Simulation summary

Task: estimate the GGA-PBEsol result for the (100) HfCoSi₃ surface (space group Cmmm, #65) (5.7 Å film).
Answer: work function φ 4.75 eV